DFT results

trigonal NbTa2Ge3C6 [#156] by MGGAC => density of states within about 0.4 eV of the Fermi energy 0.293 states/eV per atom
Ta3NbRu2 [Pm] by OFR2 => density of states within about 0.4 eV of the Fermi energy 0.819 states/eV per atom
rhombohedral Mn-Pd-Al compound MnPd2Al4 [#166], FM state by GGA-PBEsol => density of states within about 0.4 eV of the Fermi energy 0.544 states/eV per atom, spin polarization near EF -55.05 %, largest on-site spin moment 2.023 Bohr magnetons
rhombohedral Mg-Mn-Ru compound MgMnRu2 [#166] by HSE06 => density of states within about 0.4 eV of the Fermi energy 0.625 states/eV per atom, spin polarization near EF -25.55 %, largest on-site spin moment 3.780 Bohr magnetons
monoclinic Ba-Ag-Ni-Al compound BaAgNiAl5 [#12], [010] axis strained uniaxially by +1.5% by optPBE-vdW => density of states within about 0.4 eV of the Fermi energy 0.328 states/eV per atom
tetragonal Fe-Ni-Pb compound Fe2Ni9Pb [#123] by HSE06 => density of states within about 0.4 eV of the Fermi energy 0.263 states/eV per atom, spin polarization near EF -1.55 %, largest on-site spin moment 3.526 Bohr magnetons
YAl12 [Fm-3m] by HSE06 => density of states within about 0.4 eV of the Fermi energy 0.156 states/eV per atom
Zr3Ni4Ge2Si2 [Immm], +3% biaxial strain in the (010) plane, other dimensions held by LDA => density of states within about 0.4 eV of the Fermi energy 0.449 states/eV per atom
monoclinic InCu2SeS2 [#9] by HSE06 => density of states within about 0.4 eV of the Fermi energy 0.373 states/eV per atom
tetragonal Pd2Si3 (palladium silicide) [#116] by SCAN+rVV10 => density of states within about 0.4 eV of the Fermi energy 0.373 states/eV per atom
tetragonal Y2Pd12BiSb (yttrium palladium bismuth antimonide) [#139] by GGA-PBEsol => density of states within about 0.4 eV of the Fermi energy 0.419 states/eV per atom
orthorhombic HgCuAgGeS4 [#40] by HSE06 => density of states within about 0.4 eV of the Fermi energy 0.183 states/eV per atom
tetragonal Mg4Ag4Bi3Sb (magnesium silver bismuth antimonide) [#107] by optB86b-vdW => density of states within about 0.4 eV of the Fermi energy 0.217 states/eV per atom
orthorhombic Ba4NiAgO8 (barium nickel silver oxide) [#65] by GGA-PBEsol => density of states within about 0.4 eV of the Fermi energy 0.750 states/eV per atom, spin polarization near EF -19.31 %, largest on-site spin moment 0.286 Bohr magnetons
tetragonal ordered V3Al0.5Ga0.5 [#115] by r²SCAN => density of states within about 0.4 eV of the Fermi energy 1.196 states/eV per atom, spin polarization near EF -13.01 %, largest on-site spin moment 0.725 Bohr magnetons
hexagonal Sb3S3O [#176] by LDA (remark: doubtful) => density of states within about 0.4 eV of the Fermi energy 0.292 states/eV per atom
monoclinic Y2FeCoGe4 (yttrium iron cobalt germanide) [#5], +2.25% biaxial strain in (001), no Poisson relaxation by HISS => density of states within about 0.4 eV of the Fermi energy 0.401 states/eV per atom
orthorhombic Au2CuAlTe4 (gold copper aluminum telluride) [#39] by HSE06 => density of states within about 0.4 eV of the Fermi energy 0.454 states/eV per atom
tetragonal Rh-Co compound Rh5Co [#123], [001] axis strained uniaxially by -1% by r²SCAN => density of states within about 0.4 eV of the Fermi energy 1.227 states/eV per atom, largest on-site spin moment 2.097 Bohr magnetons
Ti4CoNi3Ge4 [I-42m] by r²SCAN => density of states within about 0.4 eV of the Fermi energy 0.592 states/eV per atom
Sr3RuFe2O9 [P4/mmm] by PBEsol+SOC => density of states within about 0.4 eV of the Fermi energy 0.409 states/eV per atom, largest on-site spin moment 2.857 Bohr magnetons, magnitude of the largest atomic orbital magnetic moment 0.025 Bohr magnetons
tetragonal Ir-Mn compound IrMn [#123], applied [110]–[001] shear of +3.6% by GGA-PBEsol => density of states within about 0.4 eV of the Fermi energy 0.989 states/eV per atom, largest on-site spin moment 2.021 Bohr magnetons, strain-induced change in total energy 11.98 meV per atom, shearing stress 8.428 GPa
W3MoSi8 [Cmmm], +1.2% biaxial strain in the (010) plane by r²SCAN => density of states within about 0.4 eV of the Fermi energy 0.105 states/eV per atom, strain-induced change in total energy 6.121 meV per atom, mean in-plane stress σ∥ (positive = tensile) 6.037 GPa
BaAg2 [Cmmm] by r²SCAN => density of states within about 0.4 eV of the Fermi energy 0.424 states/eV per atom, G_VRH 16.52 GPa, Young's modulus (Voigt–Reuss–Hill average) 43.11 GPa, Voigt-Reuss-Hill Poisson ratio ν_VRH 0.305, polycrystalline longitudinal sound velocity 2.991 km s⁻¹, isotropic aggregate VS 1.586 km s⁻¹
cubic Hf-Ta-Mn-Ru compound Hf4Ta4MnRu7 [#215] by OFR2 => density of states within about 0.4 eV of the Fermi energy 0.786 states/eV per atom
MnCoNi14 [Amm2], -3.6% uniaxial strain along [010], other dimensions held by GGA-PBEsol => density of states within about 0.4 eV of the Fermi energy 1.439 states/eV per atom, spin polarization near EF -46.10 %, largest on-site spin moment 2.764 Bohr magnetons, strain-induced change in total energy 18.26 meV per atom, uniaxial stress (tension positive) -16.52 GPa
cubic potassium trifluoroargentate(II) [#221] by LDA => density of states within about 0.4 eV of the Fermi energy 0.264 states/eV per atom
tetragonal Hf-Nb-Ru-Ir compound Hf3Nb3Ru4Ir2 [#123], lattice fixed to that of Hf3Zr3Ru4Ir2 by r2SCAN+rVV10 => density of states within about 0.4 eV of the Fermi energy 1.096 states/eV per atom
orthorhombic Ti-Ag-Al compound TiAg6Al5 [#65], lattice fixed to that of TiRu6Al5 by optPBE-vdW => density of states within about 0.4 eV of the Fermi energy 0.465 states/eV per atom
trigonal NaLiCuF6 (sodium lithium copper fluoride) [#163] by WC => density of states within about 0.4 eV of the Fermi energy 0.358 states/eV per atom, spin polarization near EF 75.10 %, largest on-site spin moment 0.465 Bohr magnetons
cubic Ti-Ru-Pt-Zn compound TiRuPtZn [#216] by HSEsol => density of states within about 0.4 eV of the Fermi energy 0.104 states/eV per atom
monoclinic RbK2Yb3S6 (rubidium potassium ytterbium sulfide) [#12] by HSE12 (remark: doubtful: a missing or small moment may come from starting with too little spin, or none) => density of states within about 0.4 eV of the Fermi energy 0.491 states/eV per atom